DFT results

LiAlSe2 (space group I-42d) was studied in HSE06, where its cell volume per atom equals 23.1 Å³/atom. Within HSE06, KNiSbBr2Cl4 (space group C2, no. 5) is found to have an electron effective mass m* of 3.92 m0.